First-principles data

We ran DFT-r2SCAN on the Ru-Cu-Al compound Ru₃Cu₂Al₅ in P2/m, #10 and found that its density is 7.149 g/cm³, its mean distance to the nearest neighbour is 2.546 Å, its lattice constant a is 6.489 Å, its lattice constant b is 3.047 Å, its lattice constant c is 6.647 Å and its β of the conventional cell is 92.55 °.
We ran DFT-r2SCAN on NbCu2 in Fd-3m and found that its density is 8.904 g/cm³, its mean distance to the nearest neighbour is 2.579 Å, its lattice constant a is 6.898 Å and its mean distance from the Cu site to its 6 nearest neighbours is 2.439 Å.
We ran DFT-r2SCAN on Y₅Si₂O₁₂ in C2/m, #12 and found that its density is 4.981 g/cm³, its mean distance to the nearest neighbour is 2.012 Å, its lattice constant a is 12.06 Å, its lattice constant b is 5.585 Å, its lattice constant c is 7.172 Å and its β of the conventional cell is 107.1 °.
When UPt4Sn in F-43m is calculated with DFT-PBEsol, the density is 17.57 g/cm³, the mean distance to the nearest neighbour is 2.822 Å, the lattice constant a is 7.547 Å and the mean distance from the Pt site to its 6 nearest neighbours is 2.668 Å.